DFT results

- transition state of the gas-phase abstraction Co(tmeda)Cl2 + SiH3 → Co(tmeda)Cl + SiH3Cl, triplet path; tmeda: tetramethylethylenediamine: ωB97X-D3(BJ) magnitude of the imaginary frequency 170 cm-1, Co-Si distance (additional bond between the two reactants) 2.44 Å, Co-Si Mayer bond order (additional bond between the two reactants) 0.53, total Hirshfeld charge on the first reactant's atoms -0.01 e, net spin population on the first reactant's atoms 2.09
- transition state for gas-phase oxidative addition of SiH₂Cl₂ to CuCl to give Cu(SiH₂Cl)Cl₂, along the triplet reaction path: ωB97X-D3(BJ) magnitude of the imaginary frequency 97 cm-1, total Hirshfeld charge on the first reactant's atoms 0.10 e, net spin population on the first reactant's atoms 1.46
- activated complex through which Ga(C₂H₅)₃ and SiH₂Cl₂ exchange ligands in the gas phase to form Ga(C₂H₅)₂Cl and SiH₂ClCH₂CH₃, singlet PES: ωB97X-D3(BJ) magnitude of the imaginary frequency 131 cm-1, Ga-Si distance (additional bond between the two reactants) 2.81 Å, Ga-Si Mayer bond order (additional bond between the two reactants) 0.12, total Hirshfeld charge on the first reactant's atoms 0.18 e
- transition state of the gas-phase insertion Si(CH3)3(N(CH3)2) + SiCl2 → CH3N(CH3)Si(CH3)2SiCl2CH3, singlet PES: ωB97X-D3(BJ) magnitude of the imaginary frequency 324 cm-1, total Hirshfeld charge on the first reactant's atoms 0.19 e